DFT results

According to r²SCAN ΔSCF on r²SCAN+rVV10 geometries, a C atom (bonded to H, 2 C and Hf; one of 8 alike) of intact adsorbed Hf(MeCp)2Me(OMe) on dried amorphous SiO2 surface with strained, exposed Si and a free OH density of 1.4 nm⁻² (θ = 0.69 nm⁻²) (remark: its lab check passed, but had no case like this; one small patch, and a learned potential made the glass; the surface is metastable, as it has a lower form) has an EB(C 1s) (adsorbate-free surface E_vac = 0, calibrated to one experimental line) of 289.72 eV.